{"formula": "hydroxylated β-Ga2O3 substrate, (010) face, OH site density 5.8 nm^-2 (terminal) and 5.8 nm^-2 (bridging)", "case": "reaction O-H* + AlMe2(OiPr) → O-AlMe(OiPr)* + CH4 (first ligand exchange), lateral cell area of 1.37 nm²", "xc": "r²SCAN+rVV10", "H-C distance at the transition state (a bond that the reaction forms) [Å]": 1.34, "Al-O distance at the transition state (a bond that the reaction forms) [Å]": 2.86, "O-H distance at the transition state (a bond that the reaction breaks) [Å]": 1.31, "Al-C distance at the transition state (a bond that the reaction breaks) [Å]": 2.09, "lower bound on the transition state's imaginary frequency [cm-1]": 935}
{"formula": "otherwise H-terminated GaN(0001) with one Si atom substituted at the nearest equivalent top-layer site not bonded to the reaction site", "case": "reaction NH3(g) + CH3* → NH2* + CH4(g) (exchange with a surface group; the molecule's H atom bonds to the surface group's C atom, and the rest of the molecule stays on the surface) at a surface Ga atom, 3/4 ML H, with an H-terminated Ga neighbour, 1.05 nm² supercell", "xc": "r²SCAN+rVV10", "H-C distance at the transition state (a bond that the reaction forms) [Å]": 1.26, "N-H distance at the transition state (a bond that the reaction breaks) [Å]": 1.56, "Ga-C distance at the transition state (a bond that the reaction breaks) [Å]": 2.22, "lower bound on the transition state's imaginary frequency [cm-1]": 805}
{"formula": "Si(100)-(2×1):NH2,H (1 NH2 + 1 H per dimer, all NH2 on one side of the row)", "case": "reaction N-H* + MgCp2 → N-Mg(C5H5)* + CpH (first ligand exchange), lateral cell size 1.18 nm²", "xc": "r²SCAN+rVV10", "H-C distance at the transition state (a bond that the reaction forms) [Å]": 1.31, "Mg-N distance at the transition state (a bond that the reaction forms) [Å]": 2.08, "N-H distance at the transition state (a bond that the reaction breaks) [Å]": 1.46, "Mg-C distance at the transition state (a bond that the reaction breaks, shortest of 5) [Å]": 2.56, "Mg-C distance at the transition state (a bond that the reaction breaks, longest of 5) [Å]": 3.81, "lower bound on the transition state's imaginary frequency [cm-1]": 918}
{"formula": "otherwise H-covered 4H-SiC(11-20)", "case": "reaction SiH3* → SiH2* + H* (decomposition of an adsorbed fragment; the group's H moves to a surface C atom that is bonded to its site) at two bonded surface atoms (Si-SiH3 and bare C), lateral cell area of 1.07 nm²", "xc": "r²SCAN+rVV10", "H-C distance at the transition state (a bond that the reaction forms) [Å]": 1.58, "Si-H distance at the transition state (a bond that the reaction breaks) [Å]": 1.73, "lower bound on the transition state's imaginary frequency [cm-1]": 1614}
{"formula": "otherwise clean GaAs(001)-β2(2×4)", "case": "reaction H2(g) + CH3* → H* + CH4(g) (exchange with a surface group; the molecule's H atom bonds to the surface group's C atom, and the rest of the molecule stays on the surface) at a surface Ga atom at the trench's edge, a neighbouring As bears H, 2.55 nm² cell", "xc": "r²SCAN+rVV10", "H-C distance at the transition state (a bond that the reaction forms) [Å]": 1.41, "H-H distance at the transition state (a bond that the reaction breaks) [Å]": 1.14, "Ga-C distance at the transition state (a bond that the reaction breaks) [Å]": 2.22, "lower bound on the transition state's imaginary frequency [cm-1]": 1583}
{"formula": "(0001)-oriented α-Al2O3 with a hydroxylated surface, 15.3 bridge-bonded OH per nm²", "case": "reaction O-H* + O-InMe2* → (O)2InMe* + CH4 (later ligand exchange; following O-H* + InMe3 → O-InMe2* + CH4; the grafted In is bonded to one O and one OH of the surface), lateral cell area of 1.37 nm²", "xc": "r²SCAN+rVV10", "H-C distance at the transition state (a bond that the reaction forms) [Å]": 1.57, "In-O distance at the transition state (a bond that the reaction forms) [Å]": 2.21, "O-H distance at the transition state (a bond that the reaction breaks) [Å]": 1.13, "In-C distance at the transition state (a bond that the reaction breaks) [Å]": 2.64, "lower bound on the transition state's imaginary frequency [cm-1]": 758}
{"formula": "AlN(0001) with three NH2 and one NH3 per four surface Al atoms", "case": "reaction N-H* + hexyne → N-(hexyne·H)* (hexyne = 3-hexyne), slab cell with a surface area of 1.00 nm²", "xc": "r²SCAN+rVV10", "remark": "the polar slab has an unscreened field", "H-C distance at the transition state (a bond that the reaction forms) [Å]": 1.68, "C-N distance at the transition state (a bond that the reaction forms) [Å]": 1.99, "N-H distance at the transition state (a bond that the reaction breaks) [Å]": 1.10, "lower bound on the transition state's imaginary frequency [cm-1]": 281, "zero-point correction to the transition-state energy (relative to the separated reactants) [eV]": -0.01}